DFT results

Compound	Symmetry	System	Theory	Remark	Result
CsSiP2O7F	P21, no. 4	Ge incorporated on the P sublattice (site 2 of 2), site fraction 1/8	HSE06 hybrid DFT	-	a 4.618 Å; unit cell dimension b 8.116 Å; lattice constant c 9.763 Å; ⟨d⟩ from the doped site to its 4 NNs 1.744 Å; relative change in volume per atom 1.369 %
Rb2PdH4(100)	P42/mnm, no. 136	thickness t = 11.6 Å	BEEF-vdW	-	ionization potential 4.57 eV
LaCoNi	P-6m2, no. 187	neutral Ni on the Co site, 24-atom supercell, elemental reference states	DFT (PBEsol)	-	formation energy -0.60 eV
ZnCdV2O7	C2	-	DFT (PBEsol)	-	orientationally averaged electronic relative permittivity ε_r,∞ 5.045; orientationally averaged refractive index in the long-wavelength limit 2.246
hexagonal delafossite ScCuO2	-	W incorporated on the Sc sublattice, site fraction 1/8	HSE06 hybrid DFT	doubtful: it includes the strain energy of another functional's geometry	energy of substitution 6.72 eV
FeAs4	C2/m	-	HSE06 hybrid DFT	doubtful: it includes the strain energy of another functional's geometry	formation energy from the elements -0.03 eV atom⁻¹
Ti3Se4	P63/m, no. 176	Re incorporated on the Ti sublattice, site fraction 1/12	GFN1-xTB (tight binding)	-	near-Fermi-level density of states (DOS, window half-width ≈ 0.4 eV) 2.595 states/eV per atom
BaSrPd2Zn2	P-3m1	-	BEEF-vdW	-	near-Fermi-level density of states (DOS, window half-width ≈ 0.4 eV) 0.414 states/eV per atom
Ti3InO	Cmcm	neutral Ti-on-In antisite, 30-atom cell	r2SCAN meta-GGA	-	near-Fermi-level density of states (DOS, window half-width ≈ 0.4 eV) 0.672 states/eV per atom
Mg2CdZnO4	P4/mmm, no. 123	neutral O monovacancy (next to 1 Cd, 3 Mg and 2 Zn), 32-atom simulation cell	r2SCAN meta-GGA	-	mean radial shift ⟨Δr⟩ of the defect's first neighbours (negative if inward) -0.062 Å; largest displacement of a host atom 0.694 Å
PtAg2Cu3	Pmmm	(110) surface, 6.6 Å film	HSE06 hybrid DFT	doubtful: it includes the strain energy of another functional's geometry	surface formation energy 1.03 J/m²
InFeTa2O8	Cm, no. 8	-	HSE06 hybrid DFT	-	largest atomic spin magnetic moment 4.245 μB; optical transition energy (median) 9.500 eV